First-principles data

* α-cristobalite SiO₂(101) surface with 4.9 single silanol groups per nm², band of the Si-O stretch of O bonded to La and Si (mixed with the antisymmetric Si-O stretch of O bonded to La and two Si; one mode per cell) at the reacting site before the step La-O-H* + Hf(NMe2)4 → La-O-Hf(NMe2)3* + HNMe2 (earlier: LaCp3 binds at O-H and loses Cp as CpH, then H2O replaces the grafted group's Cp with OH, releasing CpH (twice)), 1.6 nm² cell: rev-vdW-DF2 (remark: not checked against measurements; other bonds also changed, which the equation doesn't show) out-of-plane IR intensity per cell 48 km/mol
* clean, 2×1-reconstructed (001) face of silicon, band of the antisymmetric deformation of SnH3 bonded to Ge (2 modes per cell) at the reacting site after the step SnH4(g) → SnH3* + H* (at neighbouring atoms of two dimers in one row (bare Ge and bare Ge)), 2.4 nm² cell: PBEsol (remark: not checked against measurements; the product may have lower forms; rough, from few k-points) IR intensity per cell summed over both in-plane directions 120 km/mol
* amorphous Si3N4 with 4.3 NH2 and 4.3 NH per nm², band of the N-H stretch of weakly hydrogen-bonded NH bonded to Hf and two Si (one mode per cell) at the reacting site after the step N-H* + Hf(NMe2)4 → N-Hf(NMe2)3* + HNMe2, 1.2 nm² cell: PBEsol (remark: not checked against measurements; one small patch, and a learned potential made the glass; the product may have lower forms; rough, from few k-points) IR intensity per cell summed over both in-plane directions 550 km/mol